Relaxed structures from a DFT study of Fe on B's site at the As core of the 30° Shockley partial in BAs (F-43m)

They can include metastable forms and reference structures, such as a clean host or a free molecule. Learned potentials proposed many of the starting structures, and made any amorphous part.

The defect in the dipole's cell (As288B287Fe, charge -1, net moment 2 μB), relaxed in r2SCAN:
576
Lattice="18.0959 -16.6167 0.8433 17.1672 16.6167 -0.6945 0 0 13.5337" pbc="T T T"
As 10.552 7.952 -0.264
B 10.55 5.852 -0.226
B 12.528 8.636 -0.166
B 24.257 8.637 -0.212
As 14.527 5.177 -0.106
As 20.398 5.178 -0.09
B 16.483 5.864 -0.088
B 22.336 5.876 -0.136
As 16.463 7.936 -0.103
As 22.317 7.937 -0.147
B 18.418 8.622 -0.1
As 12.545 10.721 -0.147
As 18.421 10.691 -0.078
B 14.522 11.399 -0.086
B 20.371 11.375 -0.099
As 18.512 2.413 -0.014
B 14.586 3.104 -0.048
B 20.446 3.111 -0.043
As 20.392 13.442 -0.048
As 14.57 13.474 -0.019
B 16.544 14.167 0.004
As 16.666 -0.353 0.096
B 12.798 0.332 0.093
B 18.595 0.342 0.072
B 22.655 -2.404 0.224
As 10.904 -0.398 0.167
B 10.943 -2.481 0.261
B 9.051 -5.302 0.403
As 9.052 -3.282 0.401
As 26.687 -3.013 0.42
As 7.09 -5.938 0.497
B 26.681 -5.123 0.469
B 5.161 -2.496 0.592
As 5.193 -0.409 0.712
B 28.707 -2.371 0.773
B 3.321 0.345 0.805
As 34.769 -0.355 0.965
B 32.854 0.353 1.014
As 3.494 2.435 0.961
B 5.46 3.105 1.029
As 5.59 5.191 1.145
As 28.853 -0.293 1.154
B 29.112 3.186 1.294
As 29.138 5.234 1.322
B 7.574 5.91 1.307
B 25.251 5.913 1.443
B 9.566 8.673 1.389
As 9.671 2.345 1.481
As 27.18 2.524 1.486
As 11.559 5.176 1.508
As 23.321 5.195 1.542
As 13.517 7.948 1.544
As 25.239 7.96 1.45
As 21.436 2.422 1.649
B 11.617 3.092 1.581
B 23.36 3.129 1.584
As 17.47 5.174 1.614
B 13.526 5.867 1.563
B 19.416 5.864 1.602
As 19.395 7.931 1.588
B 15.482 8.631 1.584
B 21.342 8.62 1.557
As 15.494 10.707 1.608
As 21.34 10.681 1.574
B 17.456 11.392 1.624
As 8.071 -0.552 1.747
B 21.533 0.351 1.731
As 15.58 2.412 1.671
B 17.523 3.104 1.665
As 17.497 13.467 1.684
B 19.455 14.159 1.673
As 15.787 -14.173 1.85
B 17.743 -13.475 1.836
As 13.751 -0.362 1.816
As 19.602 -0.348 1.765
As 25.397 -0.292 1.753
B 9.899 0.299 1.826
B 15.681 0.34 1.778
As 17.795 -11.402 1.901
B 19.757 -10.713 1.916
As 19.779 -8.637 1.945
B 15.866 -7.945 1.944
As 15.852 -5.878 1.936
B 17.798 -5.185 1.923
As 17.754 -3.114 1.877
B 13.841 -2.434 1.893
B 19.698 -2.42 1.872
B 13.914 -10.699 1.956
As 13.92 -8.637 1.976
B 21.743 -7.947 1.987
As 21.737 -5.869 1.972
B 11.948 -5.213 1.994
B 23.699 -5.166 2.033
As 11.916 -3.147 1.957
As 23.666 -3.088 1.965
B 25.62 -2.354 2.021
As 25.682 -8.629 2.118
B 10.023 -7.98 2.079
As 10.016 -5.931 2.087
B 8.064 -2.562 2.078
As 27.678 -5.847 2.206
B 6.116 -5.255 2.212
As 6.124 -3.204 2.245
B 27.166 0.572 2.173
B 29.665 -5.187 2.376
As 29.706 -3.109 2.449
B 6.258 0.274 2.364
B 31.709 -2.437 2.525
As 2.379 -0.362 2.493
B 0.461 0.349 2.544
As 31.902 -0.353 2.692
As 6.394 2.316 2.653
B 30.026 0.351 2.773
As 30.079 2.454 2.925
As 8.584 5.258 3.029
B 28.168 5.923 3.035
B 26.207 3.288 3.139
As 26.207 5.291 3.132
As 10.573 7.981 3.12
Fe 8.495 2.981 3.232
B 10.56 5.904 3.153
B 22.343 5.874 3.246
As 22.321 7.936 3.236
B 24.266 8.628 3.171
B 12.538 8.661 3.22
As 12.551 10.737 3.241
As 12.629 2.4 3.331
As 24.326 2.46 3.279
B 14.579 3.099 3.339
B 20.452 3.108 3.339
As 14.523 5.174 3.277
As 20.403 5.177 3.292
B 16.48 5.864 3.296
As 16.463 7.937 3.281
B 18.419 8.625 3.284
As 18.426 10.696 3.305
B 14.524 11.408 3.303
B 20.38 11.383 3.285
As 20.414 13.454 3.337
B 24.361 0.37 3.392
As 18.518 2.414 3.368
As 14.567 13.481 3.372
B 16.539 14.17 3.394
As 18.695 -14.177 3.518
B 20.669 -13.482 3.535
As 16.684 -0.352 3.474
As 22.477 -0.334 3.461
B 12.746 0.328 3.495
B 18.616 0.343 3.451
B 14.845 -13.464 3.57
As 14.879 -11.396 3.626
As 20.731 -11.406 3.607
B 16.829 -10.707 3.605
As 16.843 -8.636 3.631
B 18.797 -7.946 3.634
As 18.785 -5.875 3.624
B 14.871 -5.191 3.628
B 20.739 -5.183 3.644
As 14.83 -3.123 3.586
As 20.695 -3.112 3.59
B 16.765 -2.424 3.557
B 22.641 -2.403 3.612
As 10.815 -0.401 3.579
B 22.707 -10.721 3.667
As 11.004 -8.65 3.745
As 22.732 -8.637 3.694
B 12.945 -7.952 3.68
As 12.933 -5.892 3.673
B 10.931 -2.463 3.652
B 24.705 -7.94 3.792
As 24.71 -5.847 3.761
B 9.027 -5.236 3.791
As 9.014 -3.167 3.79
As 26.702 -3.028 3.799
As 7.089 -5.933 3.881
B 26.688 -5.132 3.851
B 5.201 -2.486 3.989
B 27.228 0.567 3.997
B 28.736 -2.388 4.135
As 5.332 -0.404 4.088
B 3.407 0.339 4.177
As 34.747 -0.354 4.376
As 28.986 -0.316 4.414
B 32.825 0.352 4.428
As 3.545 2.427 4.378
B 5.543 3.098 4.418
As 5.606 5.187 4.514
B 29.132 3.195 4.644
As 27.212 2.515 4.716
As 29.144 5.239 4.695
B 7.582 5.897 4.695
B 9.567 8.673 4.776
As 11.56 5.16 4.885
As 23.319 5.197 4.934
B 13.525 5.862 4.948
B 25.249 5.916 4.856
As 13.518 7.944 4.925
As 25.239 7.962 4.853
B 21.341 8.619 4.94
As 25.524 -0.277 5.013
As 9.765 2.272 5.007
As 21.431 2.423 5.041
B 11.665 3.069 5.02
B 17.527 3.104 5.048
B 23.354 3.131 4.975
As 17.472 5.175 4.996
B 19.418 5.865 4.983
As 19.395 7.932 4.971
B 15.483 8.629 4.968
As 15.497 10.704 4.99
As 21.339 10.68 4.96
B 17.46 11.392 5.007
B 15.694 0.339 5.15
B 21.514 0.351 5.14
As 15.587 2.412 5.055
As 17.502 13.466 5.064
B 19.461 14.161 5.052
As 15.781 -14.173 5.242
B 17.74 -13.474 5.229
As 13.771 -0.364 5.181
As 19.591 -0.348 5.168
As 17.794 -11.402 5.287
B 13.917 -10.695 5.336
B 19.758 -10.711 5.301
As 19.78 -8.636 5.329
B 15.867 -7.944 5.328
As 15.852 -5.877 5.321
B 17.797 -5.185 5.308
As 11.922 -3.151 5.336
As 17.752 -3.115 5.263
As 23.679 -3.076 5.344
B 13.846 -2.436 5.272
B 19.695 -2.42 5.26
B 9.872 0.255 5.331
As 13.922 -8.635 5.359
B 21.745 -7.945 5.371
As 10.018 -5.933 5.45
As 21.741 -5.865 5.355
B 11.951 -5.216 5.372
B 23.706 -5.159 5.416
B 25.645 -2.341 5.385
As 25.687 -8.636 5.531
B 10.023 -7.981 5.451
As 27.675 -5.846 5.596
B 6.115 -5.26 5.601
As 6.121 -3.212 5.648
B 8.05 -2.56 5.552
B 29.659 -5.181 5.766
As 29.693 -3.098 5.846
B 6.249 0.334 5.829
B 31.69 -2.43 5.917
As 8.056 -0.555 5.917
As 2.409 -0.361 5.856
B 0.493 0.35 5.911
As 31.804 -0.34 6.107
As 6.553 2.395 6.126
B 29.854 0.385 6.196
As 30.029 2.466 6.315
As 8.584 5.134 6.428
B 28.173 5.91 6.416
B 8.608 3.018 6.506
B 26.267 3.118 6.51
As 26.241 5.2 6.508
B 10.557 5.853 6.537
As 10.554 7.951 6.5
B 22.337 5.876 6.63
As 22.318 7.937 6.62
B 12.529 8.637 6.6
B 24.258 8.637 6.556
As 12.546 10.721 6.62
B 24.511 0.383 6.74
As 12.679 2.401 6.724
As 24.348 2.442 6.654
B 14.611 3.103 6.74
B 20.446 3.111 6.724
As 14.533 5.177 6.661
As 20.399 5.178 6.676
B 16.486 5.867 6.68
As 16.466 7.938 6.665
B 18.421 8.625 6.668
As 18.426 10.696 6.689
B 14.522 11.399 6.681
B 20.378 11.383 6.669
As 14.57 13.474 6.748
As 20.404 13.454 6.722
As 22.558 -0.335 6.822
B 18.596 0.342 6.84
As 18.513 2.413 6.754
B 16.545 14.168 6.771
As 18.704 -14.176 6.9
B 20.673 -13.48 6.92
B 16.76 -2.425 6.943
As 16.668 -0.353 6.864
B 12.821 0.324 6.87
B 14.822 -13.47 6.958
As 14.871 -11.399 7.011
As 20.737 -11.406 6.988
B 16.825 -10.709 6.989
B 22.718 -10.728 7.044
As 16.842 -8.637 7.015
B 18.797 -7.946 7.017
As 18.787 -5.873 7.007
B 14.867 -5.192 7.013
B 20.743 -5.181 7.027
As 14.825 -3.123 6.972
As 20.702 -3.107 6.971
B 10.959 -2.497 7.05
B 22.655 -2.403 6.992
As 10.94 -0.429 6.964
As 10.998 -8.651 7.128
As 22.735 -8.639 7.077
B 12.942 -7.955 7.064
As 12.928 -5.894 7.059
B 24.703 -7.93 7.183
As 24.707 -5.84 7.15
B 9.054 -5.304 7.171
B 26.682 -5.124 7.239
As 9.059 -3.285 7.17
As 26.687 -3.013 7.189
As 7.091 -5.938 7.265
B 5.178 -2.473 7.369
B 28.707 -2.371 7.54
As 5.232 -0.368 7.491
B 3.345 0.351 7.582
As 34.77 -0.355 7.733
B 32.854 0.354 7.782
As 3.549 2.435 7.758
B 5.563 3.108 7.821
As 28.851 -0.293 7.92
As 5.601 5.188 7.909
B 29.11 3.186 8.059
As 29.137 5.234 8.088
B 7.589 5.85 8.075
B 25.252 5.912 8.21
As 25.24 7.959 8.217
B 9.567 8.662 8.156
As 9.657 2.361 8.295
As 27.178 2.524 8.252
As 11.567 5.168 8.267
As 23.322 5.194 8.308
B 13.532 5.865 8.331
As 13.517 7.944 8.309
B 21.343 8.621 8.324
As 21.342 10.683 8.341
As 15.596 2.412 8.448
As 21.436 2.423 8.416
B 11.621 3.087 8.35
B 17.533 3.104 8.439
B 23.36 3.129 8.351
As 17.474 5.175 8.382
B 19.419 5.866 8.369
As 19.397 7.933 8.355
B 15.482 8.63 8.351
As 15.493 10.705 8.375
B 17.457 11.393 8.391
B 19.455 14.161 8.439
As 8.098 -0.567 8.511
As 19.603 -0.348 8.533
As 25.396 -0.291 8.52
B 21.533 0.352 8.498
As 17.497 13.467 8.45
As 15.786 -14.172 8.617
B 17.742 -13.474 8.606
As 17.755 -3.114 8.644
B 19.698 -2.419 8.639
As 13.763 -0.366 8.59
B 9.914 0.303 8.595
B 15.69 0.339 8.552
As 17.797 -11.402 8.668
B 13.913 -10.699 8.722
B 19.76 -10.712 8.683
As 13.92 -8.638 8.743
As 19.779 -8.637 8.712
B 15.866 -7.945 8.711
As 15.852 -5.878 8.703
As 21.738 -5.869 8.739
B 17.798 -5.185 8.69
As 11.924 -3.161 8.735
As 23.665 -3.086 8.735
B 13.846 -2.438 8.665
B 10.024 -7.982 8.846
B 21.744 -7.949 8.753
B 11.952 -5.222 8.768
B 23.698 -5.163 8.804
B 8.072 -2.573 8.849
B 25.619 -2.353 8.789
As 25.695 -8.66 8.901
As 10.018 -5.934 8.855
B 27.165 0.573 8.94
As 27.677 -5.853 8.974
B 6.119 -5.255 8.979
As 6.13 -3.202 9.013
B 29.663 -5.192 9.143
As 29.704 -3.112 9.216
B 6.345 0.315 9.165
B 31.707 -2.44 9.291
As 2.383 -0.361 9.258
B 0.463 0.349 9.309
As 31.899 -0.354 9.458
B 30.024 0.351 9.539
As 6.556 2.385 9.519
As 30.075 2.454 9.691
As 8.579 5.136 9.824
B 28.167 5.922 9.802
B 8.583 3.024 9.878
B 26.207 3.288 9.906
As 26.207 5.291 9.899
B 10.556 5.851 9.922
As 10.552 7.951 9.886
B 24.267 8.625 9.937
As 24.326 2.46 10.046
As 14.526 5.175 10.044
B 22.344 5.874 10.013
As 16.464 7.937 10.047
As 22.322 7.936 10.002
B 12.527 8.637 9.986
As 12.541 10.723 10.007
As 12.624 2.4 10.091
As 18.525 2.414 10.138
B 14.58 3.101 10.109
B 20.457 3.109 10.108
As 20.405 5.177 10.059
B 16.483 5.864 10.064
B 18.42 8.625 10.05
As 18.427 10.696 10.071
B 14.518 11.399 10.069
B 20.381 11.384 10.05
As 14.561 13.475 10.138
As 20.415 13.456 10.101
As 16.688 -0.353 10.245
As 22.476 -0.332 10.228
B 18.62 0.343 10.22
B 24.36 0.371 10.159
B 16.535 14.166 10.159
As 18.698 -14.176 10.281
B 14.84 -13.464 10.335
B 20.677 -13.479 10.301
B 16.768 -2.425 10.326
As 10.811 -0.398 10.341
B 12.745 0.329 10.263
As 14.878 -11.396 10.392
As 20.734 -11.405 10.374
B 16.828 -10.706 10.37
B 22.713 -10.726 10.434
As 16.842 -8.636 10.397
B 12.947 -7.956 10.449
B 18.796 -7.945 10.399
As 12.936 -5.898 10.444
As 18.784 -5.874 10.39
B 14.872 -5.193 10.397
B 20.738 -5.183 10.411
As 14.833 -3.125 10.356
As 20.695 -3.111 10.357
B 10.93 -2.465 10.421
B 22.64 -2.4 10.378
As 11.005 -8.652 10.512
As 22.734 -8.64 10.461
As 24.711 -5.851 10.527
B 24.708 -7.951 10.559
As 7.09 -5.936 10.647
B 9.029 -5.24 10.56
B 26.688 -5.135 10.618
As 9.015 -3.174 10.561
As 26.701 -3.029 10.565
B 5.204 -2.481 10.749
B 27.228 0.567 10.764
B 28.735 -2.39 10.902
As 5.339 -0.393 10.855
B 3.408 0.339 10.939
As 34.742 -0.356 11.138
As 3.549 2.427 11.135
As 28.985 -0.317 11.181
B 32.822 0.352 11.191
B 5.553 3.1 11.205
As 5.598 5.186 11.295
B 29.131 3.194 11.411
As 27.212 2.515 11.483
As 29.144 5.238 11.462
B 7.584 5.854 11.468
B 9.565 8.663 11.543
B 25.25 5.916 11.623
As 25.239 7.962 11.621
As 9.617 2.355 11.671
B 11.596 3.081 11.734
B 23.356 3.131 11.743
As 11.557 5.164 11.655
As 23.319 5.197 11.701
B 13.526 5.86 11.715
As 13.514 7.94 11.693
As 19.395 7.93 11.737
B 15.481 8.626 11.734
B 21.341 8.617 11.706
As 21.337 10.677 11.725
As 25.524 -0.277 11.779
As 15.585 2.412 11.819
As 21.433 2.423 11.809
B 17.527 3.104 11.814
As 17.472 5.174 11.764
B 19.418 5.864 11.75
As 15.494 10.701 11.756
B 17.457 11.389 11.772
As 17.498 13.463 11.829
B 19.456 14.157 11.816
As 13.766 -0.362 11.949
As 19.592 -0.349 11.937
B 15.691 0.34 11.917
B 21.515 0.352 11.908
As 15.775 -14.173 12.003
B 17.73 -13.473 11.986
As 17.754 -3.115 12.031
B 13.845 -2.435 12.039
B 19.696 -2.42 12.027
B 9.797 0.297 12.031
As 17.792 -11.401 12.051
B 13.917 -10.696 12.103
B 19.756 -10.708 12.065
As 13.922 -8.637 12.127
As 19.778 -8.634 12.094
B 15.867 -7.945 12.096
B 21.744 -7.944 12.136
As 15.853 -5.878 12.088
As 21.74 -5.864 12.12
B 11.951 -5.217 12.138
B 17.798 -5.185 12.075
As 11.921 -3.151 12.1
As 23.678 -3.074 12.108
B 10.024 -7.982 12.218
As 10.018 -5.935 12.218
B 23.704 -5.156 12.178
B 25.645 -2.341 12.151
As 25.692 -8.658 12.287
B 8.042 -2.565 12.317
As 27.673 -5.851 12.361
B 6.113 -5.265 12.364
As 6.114 -3.219 12.41
B 29.657 -5.186 12.532
As 29.692 -3.101 12.612
As 2.398 -0.366 12.615
B 6.221 0.325 12.608
B 31.689 -2.433 12.683
As 8.028 -0.561 12.688
B 0.485 0.349 12.669
As 31.803 -0.341 12.873
As 6.508 2.392 12.918
B 29.854 0.385 12.962
As 30.029 2.466 13.082
As 8.567 5.146 13.217
B 28.174 5.91 13.184
B 8.561 3.035 13.259
B 26.269 3.118 13.278
As 26.242 5.201 13.275
As 24.349 2.442 13.422
B 24.512 0.383 13.507
As 12.637 2.404 13.468
As 22.559 -0.335 13.589
As 18.689 -14.176 13.65
B 14.822 -13.471 13.724
B 20.647 -13.479 13.665
As 14.824 -3.122 13.738
As 20.702 -3.107 13.738
B 16.759 -2.424 13.709
As 14.871 -11.4 13.777
As 20.729 -11.404 13.751
B 16.824 -10.71 13.755
B 22.709 -10.724 13.819
As 16.842 -8.638 13.781
As 22.731 -8.636 13.841
B 12.942 -7.955 13.831
B 18.797 -7.946 13.784
As 12.927 -5.893 13.825
As 18.787 -5.874 13.774
B 14.867 -5.191 13.78
B 20.743 -5.18 13.794
As 10.998 -8.651 13.896
B 24.7 -7.927 13.934
As 24.705 -5.838 13.904
